First-principles data

Compound  Space group  Case  Theory  Result  experimental value
Zn2GaSbN4  Pmn21  -  r2SCAN meta-GGA  theoretical density 6.30 g cm⁻³; energy above the convex hull of competing phases 38 meV atom⁻¹; cohesive energy Ec 3.57 eV atom⁻¹  -
tetragonal Ca₄Be₃(SeO₄)F₁₂  P-4m2  -  HSE06 hybrid DFT  calculated energy gap 7.39 eV  -
monoclinic Y₆N₅  C2/m  -  r²SCAN+rVV10  crystal elongation from the Wulff construction 1; flatness of the Wulff construction 1.01; area fraction of the dominant facet family in the Wulff shape 63 %; surface energy weighted by Wulff facet area fractions 1.31 J m⁻²; formation energy ΔEf for a 5 nm crystallite -1.649 eV atom⁻¹; Wadell sphericity of the Wulff polyhedron 0.82  -
monoclinic Er₃CoI₃ (201) surface  P2₁/m  no spin  r²SCAN+rVV10  workfunction 3.47 eV  -
L12 Pt3Pb  Pm-3m  (111) surface  r2SCAN meta-GGA  r2SCAN molecular adsorption energy of H₂S -0.54 eV  -
monoclinic Li₃AlVS₄  P2₁/m  -  r²SCAN+rVV10  max. atomic moment 2.47 μB; magnetic polarization J 0.00 T; lowest energy among non-FM spin configurations, referenced to FM -6.2 meV per magnetic atom  -
tetragonal Si₃₉C₄₁  I-4  -  r2SCAN meta-GGA  shear elastic modulus 205 GPa; elastic modulus 474 GPa  -
tetragonal NaTl₄In₅Se₁₀  I4/mcm  -  HSE06 hybrid DFT  calculated energy gap including spin-orbit interaction 1.11 eV  -
Sr2AlNbO6  Fm-3m  -  r2SCAN meta-GGA  theoretical density 5.50 g cm⁻³; energy above the convex hull of competing phases -47 meV atom⁻¹; cohesive energy Ec 6.36 eV atom⁻¹  -
trigonal Mn(OH)F  P-3m1  -  r²SCAN+U+rVV10  theoretical density 3.66 g cm⁻³; energy above the convex hull of competing phases 75 meV atom⁻¹  -
rhombohedral Cd₂TeS  R3m  -  r2SCAN meta-GGA  theoretical density 5.30 g cm⁻³; energy above the convex hull of competing phases 54 meV atom⁻¹; cohesive energy Ec 2.48 eV atom⁻¹  -
triclinic cupric oxide (CuO)  P-1  -  r²SCAN+U+rVV10  formation enthalpy -0.77 eV atom⁻¹  CuO (monoclinic, C2/c): formation enthalpy -155.2 kJ/mol (298 K)
cubic Na₃La(O₂)₃ (100) surface  P2₁3  -  r2SCAN meta-GGA  surface energy γ 0.51 J m⁻²  -
monoclinic Ba₇Ca₈AgO₁₆  Pm  -  r2SCAN meta-GGA  max. atomic moment 0.30 μB; magnetic polarization J 0.00 T; lowest energy among non-FM spin configurations, referenced to FM -4 meV per magnetic atom  -
orthorhombic Ge₂TeSe  Pmc2₁  -  r²SCAN+rVV10  total magnetic moment per atom 0.00 Bohr magnetons per atom  -
HfMo2O6  P21/c  -  r2SCAN meta-GGA  total magnetic moment per atom 0.00 Bohr magnetons per atom  -